Calculations on the first intermediate in the aqueous cleavage of the Sn-O bond of Sn(OH)3-OZn(OH)(H2O)2 (a cluster model of an oxide of In, Ga, Zn or Sn, such as IGZO or ITO) by HF with H3O⁺ (3 further explicit waters, etchant at 1 mol/L, its parts already together, a path on which the metal first binds the new group; at this point: with the bond whole and a new group other than water on the metal) with ωB97M-V/SMD//B3LYP-D4 yield a Sn-O Wiberg bond order (bond to the leaving group) of 0.43, an IAO atomic charge at the Sn centre of 1.99 e, an IAO charge on the leaving O of -0.95 e and a Sn-F WBO (newly formed bond) of 0.47. With transition-state theory on HSE06-D3(BJ)//r2SCAN+rVV10 with a ωB97M-V cluster correction, we obtain for the reaction SiCl2(g) + Cl* → SiCl3* (insertion in a surface bond) at a surface Si atom on Si(111)-Cl surface (in-plane supercell area 1.15 nm²) (remark: not checked against measurements) a lg(r/s⁻¹) per free surface site, gas → TS, 1 Torr, 400 °C of -5.8, a lg(r/s⁻¹) per free surface site, gas → TS, 1 Torr, 600 °C of -4.2, a lg(r/s⁻¹) per free surface site, gas → TS, 1 Torr, 800 °C of -3.2, a lg(r/s⁻¹) per free surface site, gas → TS, 1 Torr, 1000 °C of -2.5, a lg(k/s⁻¹), adsorbed state → TS, at 400 °C of 2.5 and a lg(k/s⁻¹), adsorbed state → TS, at 600 °C of 4.4. Calculations on CH<sub>2</sub>C(O)CC(C)O adsorbed on the Mo(321) surface with rev-vdW-DF2 (remark: this method missed its lab check) yield a formation energy relative to CH<sub>4</sub>(g), H<sub>2</sub>O(g) and H<sub>2</sub>(g) of 3.33 eV. Calculations on the Σ35 (513)[11-2] symmetric tilt grain boundary in fluorite NiSi2 with r2SCAN (remark: not checked against measurements; a lower structure may exist) yield a grain boundary energy of 0.939 J/m² and an excess volume divided by interface area, δV of 0.23 Å. With scalar-relativistic CCSD(T), we obtain for an isolated S⁰–Cd⁰ atom pair (ΔE = E<sub>pair</sub> − ΣE_atom, lowest electronic state identified) (remark: not checked against measurements) a pair potential V(r) at r = 0.25 Å of 8199.9 eV, a pair potential V(r) at r = 0.3 Å of 5466.0 eV, a pair potential V(r) at r = 0.35 Å of 3782.9 eV, a pair potential V(r) at r = 0.4 Å of 2647.2 eV, a pair potential V(r) at r = 0.45 Å of 1903.5 eV and a pair potential V(r) at r = 0.5 Å of 1406.6 eV. With optB88-vdW//r2SCAN+rVV10, we obtain for the reaction MoO2Cl2 → MoO2Cl* + Cl* at a full inhibitor layer of aniline (bound by aniline → aniline*; 1.8 per nm²) on bare platinum(111) (in-plane cell area 1.67 nm²) (remark: not checked against measurements; an unconfirmed saddle) an apparent barrier (transition state vs. separated reactants) of -1.36 eV and a TS energy on the inhibited surface relative to that on the uninhibited surface, each at its best site of -0.25 eV. Calculations on the reaction HfCl2* + F* + HCl(g) → HfCl3* + HF(g) at a top Hf atom (originally bonded to 6 F) on amorphous HfF4 (1.39 nm² cell) with RPBE//r2SCAN+rVV10 (remark: not checked against measurements; a state may be metastable; one site of one small amorphous model) yield a reaction energy of ligand uptake of 0.53 eV. With RPBE//rev-vdW-DF2, we obtain for an acac overlayer on the mixed Al/Ni termination of NiAl(110) (0.94 nm² cell, acac: acetylacetonate) (remark: not checked against measurements) an average formation energy per adsorbate at a coverage of 1.1 nm⁻², relative to gas-phase CH<sub>4</sub>, H<sub>2</sub>O and H<sub>2</sub> of 5.82 eV, an average formation energy per adsorbate at a coverage of 2.1 nm⁻², relative to gas-phase CH<sub>4</sub>, H<sub>2</sub>O and H<sub>2</sub> of 5.94 eV, an average formation energy per adsorbate at a coverage of 3.2 nm⁻², relative to gas-phase CH<sub>4</sub>, H<sub>2</sub>O and H<sub>2</sub> of 6.37 eV and an average formation energy per adsorbate at a coverage of 4.3 nm⁻², relative to gas-phase CH<sub>4</sub>, H<sub>2</sub>O and H<sub>2</sub> of 7.27 eV. Calculations on the etch step (*O)2SiCl2 + HF(g) → (*O)SiCl2F + *OH (HF breaking the Si-O back bond; once the site has reacted with 1 HCl) on hydroxylated (101) face of α-cristobalite (SiO<sub>2</sub>) bearing 4.9 Q³ silanols per nm² (A<sub>cell</sub> = 1.63 nm²) with r2SCAN+rVV10 yield a change in outward dipole moment per cell from the initial surface to the adsorbed products of 0.20 e Å. With ωB97X-D3(BJ), we obtain for gaseous IrCp(CO)(SMe2) (name: carbonyl(cyclopentadienyl)(dimethyl sulfide)iridium) a minimum Ir–C distance between central atom and ligand of 1.823 Å, a maximum Ir–C distance (central atom to ligand) of 2.291 Å, a distance between Ir and S of 2.262 Å, a C–Ir–Cp bond angle of 141 °, an angle C-Ir-S of 90 ° and an angle at Ir between the Cp ring center and S of 129 °. With B3LYP-D4/C-PCM, we obtain for the second intermediate in the aqueous cleavage of the Si-O bond of Si(OSi(OH)3)F2-OSi(OH)3 (a cluster model of SiO2) by HF (3 further explicit waters, etchant at 1 mol/L, associative path; at this point: adduct) a Si–O(leaving group) distance of 1.897 Å. With ωB97M-V//ωB97X-D3(BJ), we obtain for the gas-phase dissociation ZrMeF3⁻ → ZrF3⁻ + CH3 (remark: not checked against measurements) a fragmentation energy at 0 K of 2.51 eV. With ωB97M-V//ωB97X-D3(BJ), we obtain for the gas-phase dissociation 4-MeOC6H4NH2 → C6H6NO (SMILES Nc1ccc([O])cc1) + CH3 (parent molecule: 4-methoxyaniline) (remark: not checked against measurements) an energy required to break the bond at T = 0 K of 2.40 eV. Calculations on an isolated Ca⁰–Cd⁰ atom pair (lowest state found, V(r)/(Z_1Z_2e²/4πε_0r)) with scalar-relativistic r2SCAN (remark: not checked against measurements) yield a screening function of the repulsive pair potential at 2 Å of 0.000657, a screening function of the repulsive pair potential at 2.2 Å of 0.000401, a screening function of the repulsive pair potential at 2.4 Å of 0.000247, a screening function of the repulsive pair potential at 2.6 Å of 0.000155, a screening function of the repulsive pair potential at 2.8 Å of 7.02e-05 and a screening function of the repulsive pair potential at 3 Å of 1.66e-05. Calculations on an In atom (neighbours O at 2.06, 2.09, 2.13, 2.23 and 2.26 Å; nearest metal Ga at 3.04 Å; 2.41 Å from the defect) at an O vacancy (charge +1; the missing O was bonded to 3 In and 1 Zn; nearest metals In at 1.9 Å, Zn at 2.2 Å, In at 2.3 Å, In at 2.4 Å and Ga at 3.3 Å) in amorphous In-Ga-Zn oxide (In:Ga:Zn = 2:1:1) with r2SCAN (remark: a learned potential made the glass; this form is never the stable one in HSE06) yield a spin-up minus spin-down s-electron count in the atomic PAW sphere of 0.018 electrons, a p-orbital spin population in the atom's PAW sphere of 0.017 electrons and a d-projected spin population within the atomic PAW sphere of 0.011 electrons. With r2SCAN, we obtain for the 13 non-hydroxyl O atoms (those within 4 Å of the defect) at interstitial H (charge +1; as a hydroxyl; nearest metals Zn at 2.5 Å, In at 2.6 Å, Zn at 2.6 Å, In at 2.8 Å and In at 3.0 Å) in low-density a-InGaZnO<sub>4</sub> model with ρ = 4.75 g·cm⁻³ (remark: not checked against measurements; a learned potential made the glass; without the cell's charged background, about 0.2 eV higher per unit of positive charge) a mean O 1s ΔBE (initial state, same atoms, defective minus defect-free) of 0.18 eV. With r2SCAN+rVV10, we obtain for a substrate-free Hf<sub>0.5</sub>Zr<sub>0.5</sub>O<sub>2</sub> film with a thickness of 7 cation layers, cut parallel to the (100) plane of the polar Pca21 crystal (polar axis along c, alternating Hf and Zr planes, clean surfaces) (remark: this method missed its lab check) a relative change in interlayer spacing from the bulk value for cation layers 1 and 2 (layer 1 at the positive face of the polarisation) of 1.1 %, a relative change in interlayer spacing from the bulk value for cation layers 2 and 3 (layer 1 at the positive face of the polarisation) of 0.8 %, a relative change in interlayer spacing from the bulk value for cation layers 3 and 4 (layer 1 at the positive face of the polarisation) of 0.5 %, a relative change in interlayer spacing from the bulk value for cation layers 4 and 5 (layer 1 at the positive face of the polarisation) of 0.5 %, a relative change in interlayer spacing from the bulk value for cation layers 5 and 6 (layer 1 at the positive face of the polarisation) of 0.9 % and a relative change in interlayer spacing from the bulk value for cation layers 6 and 7 (layer 1 at the positive face of the polarisation) of 1.6 %. With transition-state theory on HSE06-D3(BJ)//r2SCAN+rVV10, we obtain for the reaction O-H* + HfCl4 → O-HfCl3* + HCl (first ligand exchange) on amorphous Ta2O5 with 4.7 OH per nm² (1.27 nm² cell) (remark: r2SCAN+rVV10 missed its lab check on barriers; one patch of a glass that a learned potential made) a log10(k<sub>f</sub>/s⁻¹) at 100 °C starting from the adsorbed pre-reaction complex of 5.3, a log10(k<sub>f</sub>/s⁻¹) at 200 °C starting from the adsorbed pre-reaction complex of 7.1, a log10(k<sub>f</sub>/s⁻¹) at 300 °C starting from the adsorbed pre-reaction complex of 8.3 and a log10(k<sub>f</sub>/s⁻¹) at 400 °C starting from the adsorbed pre-reaction complex of 9.1. With PBE0-D3(BJ), we obtain for gaseous Co(vtms)(CO)2(NO) (vtms: vinyltrimethylsilane) a shortest Co-C bond length (center to ligand) of 1.784 Å, a longest Co-C bond length, centre to ligand of 2.148 Å, a R(Co-N), central atom-ligand of 1.669 Å, an intrinsic atomic orbital (IAO) charge of the central Co atom of 0.76 e and a q(Co) of the central atom from Bader analysis of 0.72 e. Calculations on the reaction O-H* + Ru(tmm)(CO)3 → O-Ru(CO)3(tmm·H)* (Ru(tmm)(CO)3 = tricarbonyl(trimethylenemethane)ruthenium) at a full inhibitor layer of aniline (bound by aniline + OH* → C6H6N* + H2O; 2.3 per nm²), less one molecule per cell, on hydroxylated m-ZrO<sub>2</sub>(-111) with 4.5 bridging OH/nm² (1.33 nm² surface unit cell, gas-phase pressure of 10 Pa) with transition-state theory on ωB97M-V//r2SCAN+rVV10 (remark: not checked against measurements; other bonds change too; with estimated vibrations) yield a log10 of the rate constant from the adsorbed state in s⁻¹ at 250 °C of -0.7. Calculations on polar orthorhombic (Pca21) HfO2 with Ce on 18.8% of the cation sites (stress-free, one quasi-random Hf26Ce6O64 cell, single domain, axis 1 the long one and 3 along the polarization as counted from fluorite) with HSE06 (remark: not checked against measurements) yield a piezoelectric coefficient d<sub>33</sub> of -1.8 pm/V, a piezoelectric coefficient d<sub>31</sub> of -3.7 pm/V, a piezoelectric coefficient d<sub>32</sub> of -1.5 pm/V, a piezoelectric coefficient d<sub>15</sub> of -3.1 pm/V, a piezoelectric coefficient d<sub>24</sub> of 6.6 pm/V and a d33,f piezo coefficient of a clamped thin film (c-axis direction) of -3.30 pm/V. Calculations on the reaction CH* → C* + H* on Ni-terminated δ-Ni2Si(100) (axes b < a < c) with rev-vdW-DF2 yield a C–H distance in the transition state, breaking bond of 1.90 Å, a transition-state imaginary-mode wavenumber with immobile slab atoms, sign dropped of 585 cm⁻¹, a net adsorbate charge at the transition state from Bader analysis of -1.00 e and a zero-point energy correction to the forward activation energy of -0.16 eV. Calculations on Ti-doped Σ13 (510)[001] symmetric tilt grain boundary in fcc Cu (solute swapped for a Cu atom 1.9 Å from the plane of the boundary, one per 0.98 nm² of boundary area) with r2SCAN (remark: this method missed its lab check) yield an energy change on moving the solute from a substitutional site in bulk Cu to the segregation site of -0.18 eV. With r2SCAN on HSE06 geometries, we obtain for a V<sub>Zn</sub> center in ZnO (charge 0, spin 1, about Cs symmetry, nucleus: Zn with 4 O at 1.94 to 2.00 Å, 2.0 Å from the atom with the most spin, mean of 2 alike, the higher in isotropic coupling's size of 2 such) (remark: the isotropic part lacks core polarization) an isotropic part of the zinc-67 hyperfine coupling of -10.2 MHz and a ⁶⁷Zn anisotropic hyperfine constant b (A∥ = a + 2b) of -1.13 MHz. With ωB97M-V//ωB97X-D3(BJ), we obtain for the gas-phase dissociation HfCp(NH2)⁻ → HfCp + NH2⁻ (remark: not checked against measurements) a fragmentation energy at 0 K of 4.06 eV. Calculations on the scission by aqueous HF<sub>2</sub>⁻ of the Ta–N bond in a TaO(OH)<sub>2</sub>-NHTaO(OH)<sub>2</sub> cluster modeling the oxidized surface of tantalum nitride (microsolvated by 3 extra waters, 1 mol/L etchant, metal binds the entering ligand first) with PBE0-D3(BJ)/SMD//B3LYP-D4 (remark: this method missed its lab check; the metal has fewer neighbors than in many solids, so may react far more easily than its film; the metal may hold too few waters; ωB97M-V's barriers on metals are below measured ones; forms with a further bridge, which can be much lower, were left out) yield a free energy of activation ΔG<sub>act</sub> (25 °C, max. rise from reactants or any prior minimum) of 37.2 kJ mol⁻¹ and a log10 of the Eyring rate constant per bond (s⁻¹) at 25 °C and 1 M etchant of 6.3. With rev-vdW-DF2, we obtain for Br atom transfer from adsorbed SiBr<sub>2</sub> to the Si-terminated Mo<sub>3</sub>Si(110) surface, leaving SiBr* a Br–Si distance in the transition state, breaking bond of 2.94 Å, a transition-state imaginary-mode wavenumber with immobile slab atoms, sign dropped of 137 cm⁻¹, a net adsorbate charge at the transition state from Bader analysis of -0.49 e and a zero-point energy correction to the forward activation energy of -0.02 eV. With rev-vdW-DF2, we obtain for a CN adsorbate layer on the Al-terminated (110) surface of γ-TiAl (slab cell with a surface area of 1.37 nm²) a φ (coverage 0.7 nm⁻²) of 4.21 eV, a q<sub>Bader</sub> per adsorbate (average, 0.7 nm⁻²) of -2.08 e, a φ (coverage 2.9 nm⁻²) of 4.11 eV and a q<sub>Bader</sub> per adsorbate (average, 2.9 nm⁻²) of -2.41 e. With r2SCAN+rVV10, we obtain for La,Nb-codoped polar orthorhombic HfO<sub>2</sub> (Pca2₁) with 6.25% La and 6.25% Nb on the cation sites (fully relaxed, single Hf<sub>28</sub>La<sub>2</sub>Nb<sub>2</sub>O<sub>64</sub> SQS) an effective coordination number of La of 6.8, an average length of bonds to La of 2.366 Å, an effective coordination number of Hf of 6.7, an average length of bonds to Hf of 2.133 Å, an effective coordination number of Nb of 6.4 and an average length of bonds to Nb of 2.042 Å. Calculations on the reaction Ni(iPr-amd)2(g) + 3/2 SiH3Cl(g) → NiSi(s) + 2 CH3CH(CH3)NC(CH3)NC(CH3)CH3(g) + 1/2 SiHCl3(g) + 3 H2(g) (iPr-amd: N,N'-diisopropylacetamidinate) with RPBE//rev-vdW-DF2 (remark: this method missed its lab check, putting depositions too far uphill) yield a ZPE-uncorrected reaction energy (electronic energies only) of -0.90 eV, a ΔG<sub>rxn</sub> (200 °C, each gas at 1 bar) of -3.37 eV, a ΔG<sub>rxn</sub> (300 °C, each gas at 1 bar) of -3.81 eV and a ΔG<sub>rxn</sub> (400 °C, each gas at 1 bar) of -4.25 eV. With r2SCAN, we obtain for a Ti atom (bonded to 2 O at 1.91 to 1.95 Å and 5 N at 2.07 to 2.59 Å; 0.4 Å outside the electrode's outer plane) in a stack of monoclinic ZrO2(010) between TiN(001) electrodes with 5.5 more O per nm² (remark: one small model of the interface) a Bader charge on Ti in the ground state of 2.15 e. Calculations on wurtzite AlN with Be on 4.17% of the cation sites and O on 4.17% of the anion sites (stress-free, one quasi-random Al46Be2N46O2 cell) with HSE06 (remark: the same calculation in r2SCAN+rVV10 missed its lab check) yield an ε<sub>xx</sub>^∞ (x ⊥ c) of 4.07 and an out-of-plane optical dielectric constant (parallel to c) of 4.24.